* NiPt2Fe (P4/mmm): AM05 (remark: doubtful: it includes the strain energy of another functional's geometry) energy of mixing ΔE_mix (reference states: Ni3Fe and Pt3Fe, both in space group Pm-3m) -44.14 meV per atom
* Sn3PbSe2Te2 (Fmm2): DFT-HSE06 formation enthalpy -0.36 eV per atom
* YGe2TaO8 (I-4m2): DFT-r2SCAN formation enthalpy -2.59 eV per atom
* Lu2PdZnO6 (R-3): DFT-PBEsol K0 125 GPa
* Sr5Mg (P-6m2): DFT-HSE06 D(E) averaged from about 0.2 eV below to about 0.2 eV above EF 1.115 states/eV per atom
* ZnCdGa4O8 (F-43m): TPSS electron band mass 0.22 m_0
* Ba2ZnTe2F2 (P-4m2), +1.12% shear deformation between [001] and [100]: DFT-HSE06 theoretical bandgap 2.40 eV
* ZrPtGa5 (P4/mmm): DFT-HSE06 theoretical bandgap 0.00 eV
* ScPdCu4 (F-43m): r2SCAN+rVV10 D(E) averaged from about 0.4 eV below to about 0.4 eV above EF 0.520 states/eV per atom
* Ni2Ga2Sn (P-3m1), -4.5% isotropic strain within the (0001) plane: CHGNet 0.3.0 (machine-learned potential) (remark: without LO-TO splitting) highest-frequency Γ mode without LO–TO splitting 221 cm^-1
* K3InI4 (I4/mmm), +2% uniaxial strain parallel to [100]: DFT-PBEsol (remark: without LO-TO splitting) highest-frequency Γ mode without LO–TO splitting 113 cm^-1
* Te2As2S (R-3m), under an applied pressure of 4 GPa: r2SCAN+D3(BJ) atomic volume 23.4 Å³ per atom
* CaMnCoP2 (I-4m2): PET-OMat-S (machine-learned potential) C44 77.43 GPa, Hill-averaged Poisson ratio 0.138, aggregate compressional wave velocity VP 5.888 km/s, speed of sound (shear waves, polycrystal) 3.816 km/s, Debye characteristic temperature from elastic data 508.1 K
* Sn4PbGeSi2 (Cm), -1.5% biaxial strain in the (001) plane: HSEsol theoretical bandgap 0.00 eV
* TiAuCl6 (P-1): rVV10 atomic volume 23.7 Å³ per atom
* Sr2IrCd (Cm), +2.25% biaxial strain in the (001) plane: DFT-HSE06 D(E) averaged from about 0.2 eV below to about 0.2 eV above EF 0.613 states/eV per atom, mean magnitude of the group velocity on the Fermi surface 4.471 10⁵ m/s, energy relative to the unstrained structure 10.95 meV per atom, mean in-plane normal stress in the tension-positive convention 2.203 GPa
* CdPd2Cu (Fm-3m): DFT-PBEsol theoretical bandgap 0.00 eV
* Si4C3Ge (P-43m), +0.5% isotropic strain within the (001) plane: DFT-HSE06 D(E) averaged from about 0.2 eV below to about 0.2 eV above EF 0.058 states/eV per atom
* Ta2WTi2C5 (P3m1): DFT-r2SCAN theoretical bandgap 0.00 eV
* Sc2AlN3 (Immm), at 5 GPa: DFT-HSE06 theoretical smallest direct gap 2.841 eV
* Sn6SSeTe4 (P3m1), at the lattice parameters of Ge6SSeTe4: rVV10 (remark: without LO-TO splitting) highest-frequency Γ mode without LO–TO splitting 207 cm^-1
* RaS2 (C2/c), +1.6% biaxial strain in the (001) plane: HISS atomic volume 32.3 Å³ per atom
* BaHfP2O8 (P-3m1): DFT-PBEsol G_VRH 42.42 GPa, VRH Young's modulus 106.1 GPa, C11 169.7 GPa, C12 77.73 GPa, C13 30.71 GPa
* Al4SbN3 (P21): DFT-PBEsol (remark: without LO-TO splitting) highest-frequency Γ mode without LO–TO splitting 891 cm^-1
* NaAgPtBr6 (P312): M06-SX atomic volume 29.6 Å³ per atom
* Ti2Ni (I4/mmm), +2.4% isotropic strain within the (001) plane: DFT-HSE06 theoretical bandgap 0.00 eV
* MgAu2O4 (I41/a): DFT-r2SCAN electron band mass 3.84 m_0
* YFe2GeSi (I4mm), +0.75% biaxial strain in the (001) plane: mBEEF (remark: doubtful: it relaxed to a cell whose proportions differ from the given one's by over 8%) net magnetization 1.01 Bohr magnetons per atom
* Co6Zn3SnPb2 (Immm): DFT-r2SCAN average distance d_avg from Pb to the 8 nearest atoms 2.636 angstrom
* MoWAl4 (Cmmm): rev-vdW-DF2 theoretical bandgap 0.00 eV
* Pt6AuAs (Fm-3m), at the lattice parameters of Pt6AuSb: SCAN+rVV10 D(E) averaged from about 0.2 eV below to about 0.2 eV above EF 0.902 states/eV per atom
* Ni5AuSn6 (R-3), -0.75% isotropic strain within the (0001) plane: DFT-r2SCAN (remark: without LO-TO splitting) highest-frequency Γ mode without LO–TO splitting 250 cm^-1